{"compound": "InCuTe2", "space_group": "No. 160", "system": "V(In)^{0} defect, supercell size: 28 atoms", "method": "r2SCAN meta-GGA", "electronic DOS in a window of about ±0.4 eV centered on the Fermi energy [states/eV per atom]": 0.360}
{"compound": "Ga3Al2PAs4", "space_group": "P1", "system": "Ge substituting for As (site 4 of 4), 1 in 12", "method": "r2SCAN meta-GGA", "calculated widest DOS gap near the Fermi level EF [eV]": 1.454, "calculated E_gap (HOMO-LUMO) [eV]": 0.000}
{"compound": "Cd3SSeTe", "space_group": "No. 9", "method": "r2SCAN meta-GGA", "heat of formation [eV atom⁻¹]": -0.7}
{"compound": "Sc4GaC2Bi", "space_group": "No. 187", "method": "r2SCAN meta-GGA", "heat of formation [eV atom⁻¹]": -0.8}